Simulation summary

massicot (PbO), two-dimensional crystal, 2 layers by HSE06@PBE → EA 2.2 eV
alpha-CuInSe<sub>2</sub>, (110) face, 8.3 Å film by PBE → EA 4.4 eV [observed: CuInSe2 (chalcopyrite, I-42d): electron affinity = 4.58 eV (300 K)]
In2Ga2P3Bi (Cm), (010) surface, 10.2 Å film by r2SCAN → EA 4.0 eV
Ga<sub>3</sub>AsSb<sub>2</sub> (Cmc2<sub>1</sub>), (110) face, 8.3 Å film by PBEsol → EA 3.8 eV
Cd<sub>2</sub>ZnTe<sub>3</sub> (Imm2), (100) face, 4.5 Å film by PBE → EA 3.0 eV
ScGaN<sub>2</sub> (P3m1), (11-20) face, 5.1 Å film by PBEsol → EA 3.0 eV
TiPtSiGe (Pmn2<sub>1</sub>), (100) face, 3.6 Å film by PBEsol → EA 4.1 eV
ZrO<sub>2</sub> (P4<sub>2</sub>/nmc), (100) face, 5.4 Å film by PBE → EA 2.3 eV [observed: ZrO2 (phase not stated): electron affinity = 2.07 eV]
MoSeTe (R3m), two-dimensional crystal, 2 layers by LDA (remark: doubtful) → EA 4.7 eV
AgCuS (Cmcm), (010) face, 3.4 Å film by PBE → EA 4.0 eV
Bi<sub>3</sub>SbAs<sub>2</sub>Se<sub>3</sub>Te<sub>6</sub>, two-dimensional crystal by revTPSS (remark: doubtful) → EA 5.0 eV
Ge<sub>2</sub>SSe (P2<sub>1</sub>/m), two-dimensional crystal, 4 layers by optB86b-vdW → EA 3.8 eV
cotunnite (PbCl<sub>2</sub>), (100) face, 7.5 Å film by PBEsol → EA 2.9 eV
GaS, two-dimensional crystal by HSE06@PBE → EA 3.5 eV
gamma-Y<sub>2</sub>Si<sub>2</sub>O<sub>7</sub>, (010) face, 16.2 Å film by PBEsol → EA 2.3 eV
Sb<sub>2</sub>Se<sub>3</sub> (Pnma), two-dimensional crystal, 2 layers by HSE06@PBE → EA 4.0 eV [observed: Sb2Se3 (Pnma): electron affinity = 4.15 eV]
4H-SnS2 (P63mc), sheet, 1 layer by HSE06@PBE → EA 4.9 eV [observed: SnS2 (P-3m1): electron affinity = 4.16 eV (single crystal, 300 K, slight surface contamination, possible band bending, XPS and IPES)]
BiSbSeTe<sub>2</sub> (R3m), two-dimensional crystal, 2 layers by r2SCAN+D3(BJ) (remark: doubtful) → EA 4.3 eV
wurtzite CdS (P6<sub>3</sub>mc), (11-20) face, 10.3 Å film by HSE06 → EA 3.9 eV [observed: CdS (P63mc): electron affinity = 432 kJ/mol (300 K)]
beta-Ge3N4 (P63/m), (0001) surface, 6.2 Å film by r2SCAN → EA 4.9 eV
PbFI, two-dimensional crystal, under +1.5% of biaxial strain in its plane by r2SCAN → EA 4.3 eV
Al<sub>2</sub>PAs (P3m1), (11-20) face, 9.9 Å film by PBE → EA 3.9 eV
AlS, Cd substituting for Al in a sheet, 1 in 18 by LDA (remark: doubtful) → EA 5.7 eV
Ga<sub>3</sub>AlAs<sub>3</sub>Sb (Cm), (010) face, 6.1 Å film by PBEsol → EA 4.9 eV